DFT results

rev-vdW-DF2 gives cyclopentadiene adsorbed on Si/Ti-terminated Ti₅Si₃(0001) (remark: the program warned about an electronic state) a d(C_ads–Ti_surf), shortest of 2.12 angstrom, a d(C_ads–Si_surf), shortest of 2.27 angstrom, a d(H_ads–Ti_surf), shortest of 2.02 angstrom and a longest carbon-carbon bond length in the adsorbate of 1.53 angstrom.
rev-vdW-DF2 predicts that CHCCHCHC on Al-terminated gamma-TiAl(110) has a d(C_ads–Ti_surf), shortest of 2.06 angstrom, a d(C_ads–Al_surf), shortest of 2.05 angstrom, a longest carbon-carbon bond length in the adsorbate of 1.47 angstrom and a C–H bond distance in the adsorbate of 1.10 angstrom.